Computed values

compound; space group; case; functional; Seebeck coefficient at 600 K and an electron concentration of 10²¹ cm⁻³ in the constant relaxation time approximation [μV/K]; S (p-type, 10²¹ cm⁻³, 600 K, constant τ) [μV/K]
AgCu3TiSe4; P-43m, No. 215; temperature: 600, doping: 21; a constant relaxation time in r2SCAN with spin-orbit coupling; -214; 155